We ran r2SCAN on a freestanding 0.65-nm-thick (11-20)-oriented thin film of MoP (#187) (4 atomic layers, with 5.6 Cl atoms/nm² adsorbed in an ordered layer on the top face) (remark: not checked against measurements; magnetic here, unlike the bulk, perhaps spuriously; the adsorbed atoms are so close that they probably repel and overlap) and found that its adsorption energy per Cl atom (against ½ Cl2, negative if bound, without zero-point energy) is -2.69 eV.